Computed values

* Ta3Ti3WIr5 (Cmm2), at 10 GPa: PET-OMat-S (machine-learned potential) cell volume per atom 15 Å³/atom
* Zn2PbMg2Te5 (#119): PET-MAD-S 1.6 (machine-learned potential) cell volume per atom 34 Å³/atom
* Sr2AgSb (Fm-3m): r2SCAN meta-GGA cell volume per atom 31 Å³/atom
* Sc2S (#164): r2SCAN+rVV10 cell volume per atom 21 Å³/atom
* NiAl3 (Pmmm), -1.6% biaxial strain in the (001) plane: r2SCAN meta-GGA cell volume per atom 14 Å³/atom
* NiLaCd2 (#63), +1.5% uniaxial strain along [010]: r2SCAN meta-GGA cell volume per atom 22 Å³/atom
* Cu2Ca2BaSi2 (#166): DFT (PBEsol) cell volume per atom 26 Å³/atom
* Ag3NaFr4S4 (#12), at 1 GPa: DFT (PBEsol) cell volume per atom 32 Å³/atom